Computed values

HSE06 ΔSCF on r²SCAN+rVV10 geometries run on pristine am-Al2O3 surface, surface Al atom (bonded to 5 O; 2.4 Å below the adsorbate-free surface's top heavy atom) beside intact adsorbed PH3, coverage 0.90 per nm² (remark: its lab check passed, but had no case like this; one small patch, and a learned potential made the glass; its calibration, in a metal, may not carry over) finished: core-level Al 2p3/2 binding energy (from the vacuum level of the adsorbate-free surface, calibrated to one measured line) = 80.23 eV
PBEsol ΔSCF on r²SCAN+rVV10 geometries run on clean Al(111), surface Al atom (bonded to 7 Al, and to Cl and Ta of the adsorbate; 0.3 Å above the adsorbate-free surface's top heavy atom) beside intact adsorbed TaCl5, coverage 0.91 per nm² (remark: its lab check passed, but had no case like this) finished: core-level Al 2p3/2 binding energy (from the Fermi level, calibrated to one measured line) = 73.13 eV, core-level Al 2p3/2 binding-energy shift (relative to the substrate's own line) = 0.49 eV
HSE06 ΔSCF on r²SCAN+rVV10 geometries run on clean (10-10) surface of AlN, surface Al atom (bonded to 3 N, and to F of the adsorbate; 0.1 Å below the adsorbate-free surface's top heavy atom) beside intact adsorbed octafluorocyclobutane, coverage 1.08 per nm² (remark: its lab check passed, but had no case like this; its calibration, in a metal, may not carry over) finished: core-level Al 2p3/2 binding energy (from the vacuum level of the adsorbate-free surface, calibrated to one measured line) = 78.37 eV